First-principles data

Q: What does MS-B86bl give for a neutral Al vacancy in Nb2Al in I4/mcm (24-atom cell)?
A: The electronic density of states near the Fermi level (within about 0.4 eV) is 0.814 states/eV per atom.